Simulation summary

transition-state theory with Eckart tunneling on ωB97M-V//ωB97X-D3(BJ) run on the gas-phase silylation Ga(CH3)3 + SiH2Cl2 → Ga(SiHCl2)(CH3)2 + CH4 (remark: not checked against measurements) finished: log10 of the rate constant in cm³ molecule⁻¹ s⁻¹ (100 °C, high-pressure limit) = -34.2, log10 of the rate constant in cm³ molecule⁻¹ s⁻¹ (200 °C, high-pressure limit) = -30.1, log10 of the rate constant in cm³ molecule⁻¹ s⁻¹ (300 °C, high-pressure limit) = -27.3, log10 of the rate constant in cm³ molecule⁻¹ s⁻¹ (400 °C, high-pressure limit) = -25.4
transition-state theory with Eckart tunneling on ωB97M-V//ωB97X-D3(BJ) run on gas-phase ligand exchange Pt(acac)2 + AlH(CH3)2 → PtH(acac) + Al(acac)(CH3)2, acac: acetylacetonate (remark: not checked against measurements; overstated, as the saddle lies below the reactants; the pair may be trapped as a complex) finished: log10 of the rate constant in cm³ molecule⁻¹ s⁻¹ (100 °C, high-pressure limit) = -12.2, log10 of the rate constant in cm³ molecule⁻¹ s⁻¹ (200 °C, high-pressure limit) = -12.8, log10 of the rate constant in cm³ molecule⁻¹ s⁻¹ (300 °C, high-pressure limit) = -13.1, log10 of the rate constant in cm³ molecule⁻¹ s⁻¹ (400 °C, high-pressure limit) = -13.3
transition-state theory with Eckart tunneling on PW6B95-D3(BJ)//ωB97X-D3(BJ) run on the gas-phase reaction Al(CH3)3 + SiCl(OSiH3)3 → Al(CH3)2Cl + Si(CH3)(OSiH3)3, second reactant: a molecular model of a chloride; surface modeled: silica (remark: not checked against measurements) finished: log10 of the rate constant in cm³ molecule⁻¹ s⁻¹ (100 °C, high-pressure limit) = -26.4, log10 of the rate constant in cm³ molecule⁻¹ s⁻¹ (200 °C, high-pressure limit) = -24.3, log10 of the rate constant in cm³ molecule⁻¹ s⁻¹ (300 °C, high-pressure limit) = -22.9, log10 of the rate constant in cm³ molecule⁻¹ s⁻¹ (400 °C, high-pressure limit) = -21.9
transition-state theory with Eckart tunneling on CCSD(T)//ωB97X-D3(BJ) run on the gas-phase reaction HF + Si(NH2)4 → NH3 + SiF(NH2)3, second reactant: a molecular model of an amino group; surface modeled: silicon nitride (remark: not checked against measurements; part of the path wasn't followed, so the barrier may be higher; overstated, as the saddle lies below the reactants) finished: log10 of the rate constant in cm³ molecule⁻¹ s⁻¹ (100 °C, high-pressure limit) = -15.5, log10 of the rate constant in cm³ molecule⁻¹ s⁻¹ (200 °C, high-pressure limit) = -15.0, log10 of the rate constant in cm³ molecule⁻¹ s⁻¹ (300 °C, high-pressure limit) = -14.7, log10 of the rate constant in cm³ molecule⁻¹ s⁻¹ (400 °C, high-pressure limit) = -14.4